Simulation summary

tetragonal Ta3Mo2Ir (P4/mmm, no. 123); r2SCAN; magnitude of the Ir quadrupole coupling constant: 539 MHz; Ir NQR frequency ν_NQR (highest line): 270 MHz
rhombohedral NaLi2IrCl6 (R3, no. 146); r2SCAN; magnitude of the Ir quadrupole coupling constant: 6.90 MHz; Ir NQR frequency ν_NQR (highest line): 3.45 MHz
BaAuZn2Sn (I4mm); r2SCAN; magnitude of the Au quadrupole coupling constant: 56.0 MHz; Au NQR frequency ν_NQR (highest line): 28.0 MHz; EFG asymmetry (Zn): 0.24
Sr4Ir6O19 (I23); r2SCAN; magnitude of the Ir quadrupole coupling constant: 395 MHz; Ir NQR frequency ν_NQR (highest line): 198 MHz
monoclinic CoAu2F8 (C2/m, no. 12); r²SCAN+U+rVV10; magnitude of the Au quadrupole coupling constant: 337 MHz; Au NQR frequency ν_NQR (highest line): 171 MHz
tetragonal K4IrO5 (I4, no. 79); r2SCAN; magnitude of the Ir quadrupole coupling constant: 1198 MHz; Ir NQR frequency ν_NQR (highest line): 599 MHz
Sr3Ir4Ge4 (I-43m); r2SCAN; magnitude of the Ir quadrupole coupling constant: 85.7 MHz; Ir NQR frequency ν_NQR (highest line): 42.9 MHz
hexagonal Nb4AuSnB2 (P-6m2, no. 187); r2SCAN; magnitude of the B quadrupole coupling constant: 0.077 MHz; B NQR frequency ν_NQR (highest line): 0.039 MHz
tetragonal Y5Cu2Ga (I4/mcm, no. 140); r2SCAN; magnitude of the Ga quadrupole coupling constant: 7.27 MHz; Ga NQR frequency ν_NQR (highest line): 3.63 MHz
monoclinic CsAu(NH3) (C2/c, no. 15); r2SCAN; magnitude of the Au quadrupole coupling constant: 223 MHz; Au NQR frequency ν_NQR (highest line): 119 MHz
tetragonal Y3MgAu2 (P4/mmm, no. 123); r2SCAN; magnitude of the Au quadrupole coupling constant: 76.4 MHz; Au NQR frequency ν_NQR (highest line): 38.2 MHz
monoclinic La3MgIn (C2/m, no. 12); r2SCAN; magnitude of the In quadrupole coupling constant: 235 MHz; In NQR frequency ν_NQR (highest line): 38.5 MHz
trigonal Ba6RhPdAu (P-31c, no. 163); r2SCAN; magnitude of the Au quadrupole coupling constant: 26.5 MHz; Au NQR frequency ν_NQR (highest line): 13.3 MHz
tetragonal CrFe2Ir (I-4m2, no. 119); r2SCAN; magnitude of the Ir quadrupole coupling constant: 115 MHz; Ir NQR frequency ν_NQR (highest line): 57.3 MHz
BaCa3Rh (P63/mmc); r2SCAN; magnitude of the Ca quadrupole coupling constant: 2.03 MHz; Ca NQR frequency ν_NQR (highest line): 0.414 MHz; electric field gradient (EFG) V_zz at rhodium nuclei: -6.97 ×10²¹ V/m²; EFG asymmetry (Rh): 0.00
monoclinic BaRuV2O8 (C2/m, no. 12); r2SCAN; magnitude of the Ru quadrupole coupling constant: 158 MHz; Ru NQR frequency ν_NQR (highest line): 47.0 MHz; electric field gradient (EFG) V_zz at vanadium nuclei: 1.30 ×10²¹ V/m²; EFG asymmetry (V): 0.18; magnitude of the V quadrupole coupling constant: 1.64 MHz; V NQR frequency ν_NQR (highest line): 0.350 MHz
hexagonal Mg3AuAl3Ge2 (P-62m, no. 189); r2SCAN; magnitude of the Au quadrupole coupling constant: 56.4 MHz; Au NQR frequency ν_NQR (highest line): 28.2 MHz
monoclinic RbHgPdCl5 (C2/c, no. 15); r²SCAN+rVV10; magnitude of the Hg quadrupole coupling constant: 250 MHz; Hg NQR frequency ν_NQR (highest line): 136 MHz
KAu(N3)4 (C2/c); r2SCAN; magnitude of the Au quadrupole coupling constant: 245 MHz; Au NQR frequency ν_NQR (highest line): 123 MHz
orthorhombic MgIrGa (I212121, no. 24); r2SCAN; magnitude of the Ir quadrupole coupling constant: 592 MHz; Ir NQR frequency ν_NQR (highest line): 296 MHz
tetragonal Sr2Ca2Zn (I4/mmm, no. 139); r2SCAN; magnitude of the Ca quadrupole coupling constant: 0.696 MHz; Ca NQR frequency ν_NQR (highest line): 0.149 MHz; electric field gradient (EFG) V_zz at zinc nuclei: 0.91 ×10²¹ V/m²; EFG asymmetry (Zn): 0.22; magnitude of the Zn quadrupole coupling constant: 2.67 MHz; Zn NQR frequency ν_NQR (highest line): 0.795 MHz
monoclinic CsAuH4 (C2/c, no. 15); r2SCAN; magnitude of the Au quadrupole coupling constant: 1295 MHz; Au NQR frequency ν_NQR (highest line): 648 MHz
tetragonal CaAuZnAl2 (I4mm, no. 107); r2SCAN; magnitude of the Au quadrupole coupling constant: 99.9 MHz; Au NQR frequency ν_NQR (highest line): 50.0 MHz
trigonal La2Au6Sn (P-3m1, no. 164); r2SCAN; magnitude of the Au quadrupole coupling constant: 119 MHz; Au NQR frequency ν_NQR (highest line): 61.2 MHz
hexagonal LaIr2Al3 (P6/mmm, no. 191); r2SCAN; magnitude of the Ir quadrupole coupling constant: 61.8 MHz; Ir NQR frequency ν_NQR (highest line): 30.9 MHz
rhombohedral Y2MgIrO6 (R3, no. 146); r2SCAN; magnitude of the Ir quadrupole coupling constant: 584 MHz; Ir NQR frequency ν_NQR (highest line): 293 MHz
hexagonal MgIrZnSi (P63mc, no. 186); r2SCAN; magnitude of the Ir quadrupole coupling constant: 81.5 MHz; Ir NQR frequency ν_NQR (highest line): 40.8 MHz
rhombohedral Ba6Rh2PdAu (R3, no. 146); r2SCAN; magnitude of the Au quadrupole coupling constant: 159 MHz; Au NQR frequency ν_NQR (highest line): 79.3 MHz
monoclinic Ba2PdIrO6 (C2/m, no. 12); r2SCAN; magnitude of the Ir quadrupole coupling constant: 656 MHz; Ir NQR frequency ν_NQR (highest line): 337 MHz
Sc4CoSb (C2/c); r2SCAN; magnitude of the Sb quadrupole coupling constant: 162 MHz; Sb NQR frequency ν_NQR (highest line): 48.2 MHz
hexagonal LaIr3Ga2 (P6/mmm, no. 191); r2SCAN; magnitude of the Ir quadrupole coupling constant: 316 MHz; Ir NQR frequency ν_NQR (highest line): 177 MHz
hexagonal BaAuSb (P63/mmc, no. 194); r²SCAN+rVV10; magnitude of the Au quadrupole coupling constant: 566 MHz; Au NQR frequency ν_NQR (highest line): 283 MHz